Computed values

With AM05, we obtain for a neutral Li interstitial in Cd5S2SeTe2 (Cm) (30-atom cell) a computed gap between filled and empty levels of 0.000 eV.
With DFT-LDA, we obtain for In substituting for Ge (site 1 of 3) in Ge4SeS3 (Cm) (1 in 16) a computed gap between filled and empty levels of 0.000 eV.
With vdW-DF-cx, we obtain for a neutral O vacancy (site 3 of 8) in MgCdZn2O4 (P3m1) (48-atom cell) a computed gap between filled and empty levels of 0.000 eV.
With RPBE+U, we obtain for wolframite-type manganese molybdate (P2/c) a computed gap between filled and empty levels of 1.420 eV.
With HSE06@PBE, we obtain for O-site N (site 3 of 3) in Hf1 O8 Sn3 (C2/m) (site fraction 1/16) a computed gap between filled and empty levels of 3.090 eV, a net spin moment of the cell of 1 μB and a largest spin moment on one atom of 0.305 μB.
With GGA-PBE, we obtain for In-site Pb in Al1 As3 Ga1 In1 (P3m1) (site fraction 1/4) a computed gap between filled and empty levels of 0.000 eV.
Calculations on a neutral vacant Ga site (next to 4 P) in ordered GaP<sub>0.75</sub>As<sub>0.25</sub> (Amm2) (32-atom supercell) with PBEsol0 yield a computed gap between filled and empty levels of 0.000 eV and a largest spin moment on one atom of 0.184 μB.
With GGA-PBE, we obtain for a neutral Si-on-Sn antisite (site 2 of 2) in SnSi5 (Fmm2) (36-atom cell) (remark: doubtful) a computed gap between filled and empty levels of 0.202 eV.